First-principles data

r2SCAN with a full core hole gives an O atom (neighbours Ga at 1.80 Å (which has 4 O), Zn at 1.86 Å (4 O), Zn at 1.94 Å (4 O); 2.52 Å from the defect) at an O vacancy (charge +2; the missing O was bonded to 1 In, 1 Ga and 1 Zn; nearest metals In at 1.7 Å, Zn at 2.1 Å, Zn at 3.0 Å, Ga at 3.1 Å and Ga at 3.4 Å) in am-InGaZnO₄ (remark: such values missed their lab check; a learned potential made the glass; includes a lasting rearrangement of the glass) an oxygen K-edge absorption threshold shift ΔE relative to the same atom in the absence of the defect of -0.20 eV and a shift in the center of gravity of the O K-edge absorption relative to the same atom without the defect of 0.05 eV.
r2SCAN with half a core hole predicts that an O atom (of a hydroxyl; neighbours Zn at 2.01 Å (which has 4 O), Zn at 2.12 Å (4 O), In at 2.14 Å (5 O); H at 1.011 Å; 1.01 Å from the defect) at interstitial H (charge +1; as a hydroxyl; nearest metals Zn at 2.3 Å, Zn at 2.4 Å, Zn at 2.4 Å, In at 2.5 Å and Zn at 2.6 Å) in amorphous indium gallium zinc oxide with an atomic ratio of In:Ga:Zn = 1:1:4 (remark: such values missed their lab check; a learned potential made the glass; includes a lasting rearrangement of the glass) has an oxygen K-edge absorption threshold shift ΔE relative to the same atom in the absence of the defect of 1.67 eV and a shift in the center of gravity of the O K-edge absorption relative to the same atom without the defect of 1.86 eV.
LAK with a full core hole on r2SCAN geometries gives an O atom (neighbours Ga at 1.85 Å (which has 4 O), Zn at 1.96 Å (4 O), Zn at 2.06 Å (4 O), In at 2.27 Å (6 O); 2.86 Å from the defect) at an O vacancy (charge +2; the missing O was bonded to 1 In, 1 Ga and 2 Zn; nearest metals Zn at 2.4 Å, In at 2.4 Å, Zn at 2.6 Å, Ga at 2.8 Å and Ga at 3.6 Å) in amorphous indium gallium zinc oxide with an atomic ratio of In:Ga:Zn = 1:1:2 (remark: such values missed their lab check; a learned potential made the glass; includes a lasting rearrangement of the glass) an oxygen K-edge absorption threshold shift ΔE relative to the same atom in the absence of the defect of -0.20 eV and a shift in the center of gravity of the O K-edge absorption relative to the same atom without the defect of 0.36 eV.
LAK with a full core hole on r2SCAN geometries predicts that an O atom (neighbours Zn at 1.96 Å (which has 4 O), In at 2.08 Å (6 O), In at 2.17 Å (5 O), Zn at 2.31 Å (5 O); 2.68 Å from the defect) at an O vacancy (charge 0; the missing O was bonded to 2 In and 1 Zn; nearest metals In at 1.7 Å, Zn at 1.7 Å, In at 1.8 Å, Zn at 3.4 Å and Zn at 3.5 Å) in amorphous indium-zinc oxide (1:1 In:Zn) (remark: such values missed their lab check; a learned potential made the glass) has an oxygen K-edge absorption threshold shift ΔE relative to the same atom in the absence of the defect of -0.26 eV and a shift in the center of gravity of the O K-edge absorption relative to the same atom without the defect of -0.08 eV.
r2SCAN with a full core hole gives an O atom (of a hydroxyl; neighbours Zn at 1.97 Å (which has 4 O), In at 2.11 Å (6 O); H at 0.984 Å; 0.98 Å from the defect) at interstitial H (charge +1; as a hydroxyl; nearest metals Zn at 2.5 Å, In at 2.7 Å, Zn at 2.8 Å, Ga at 3.0 Å and Zn at 3.0 Å) in amorphous indium gallium zinc oxide with an atomic ratio of In:Ga:Zn = 1:3:2 (remark: such values missed their lab check; a learned potential made the glass) an oxygen K-edge absorption threshold shift ΔE relative to the same atom in the absence of the defect of 2.25 eV and a shift in the center of gravity of the O K-edge absorption relative to the same atom without the defect of 0.87 eV.
r2SCAN with a full core hole predicts that an O atom (of a hydroxyl; neighbours Ga at 2.12 Å (which has 6 O), In at 2.18 Å (6 O), In at 2.33 Å (6 O); H at 0.978 Å; 0.98 Å from the defect) at interstitial H (charge +1; as a hydroxyl; nearest metals In at 2.6 Å, In at 2.8 Å, Ga at 2.8 Å, In at 2.9 Å and Ga at 3.1 Å) in amorphous indium gallium zinc oxide with an atomic ratio of In:Ga:Zn = 2:1:1 (remark: such values missed their lab check; a learned potential made the glass) has an oxygen K-edge absorption threshold shift ΔE relative to the same atom in the absence of the defect of 2.21 eV and a shift in the center of gravity of the O K-edge absorption relative to the same atom without the defect of 0.80 eV.
r2SCAN with a full core hole gives an O atom (neighbours Ga at 1.83 Å (which has 4 O), In at 2.14 Å (4 O), In at 2.17 Å (6 O); 2.18 Å from the defect) at an O vacancy (charge +2; the missing O was bonded to 1 In and 2 Ga; nearest metals Ga at 2.3 Å, Ga at 2.3 Å, Ga at 2.6 Å, Ga at 2.8 Å and In at 3.1 Å) in amorphous indium-gallium oxide (1:1 In:Ga) (remark: such values missed their lab check; a learned potential made the glass) an oxygen K-edge absorption threshold shift ΔE relative to the same atom in the absence of the defect of -0.19 eV and a shift in the center of gravity of the O K-edge absorption relative to the same atom without the defect of -0.11 eV.
r2SCAN with a full core hole gives an O atom (of a hydroxyl; neighbours Zn at 1.94 Å (which has 4 O), Zn at 2.03 Å (5 O), Zn at 2.07 Å (4 O); H at 1.020 Å; 1.02 Å from the defect) at interstitial H (charge +1; as a hydroxyl; nearest metals Zn at 2.2 Å, Zn at 2.4 Å, Zn at 2.4 Å, Ga at 2.6 Å and Zn at 2.8 Å) in amorphous indium gallium zinc oxide with an atomic ratio of In:Ga:Zn = 1:3:6 (remark: such values missed their lab check; a learned potential made the glass; includes a lasting rearrangement of the glass) an oxygen K-edge absorption threshold shift ΔE relative to the same atom in the absence of the defect of 2.11 eV and a shift in the center of gravity of the O K-edge absorption relative to the same atom without the defect of 1.04 eV.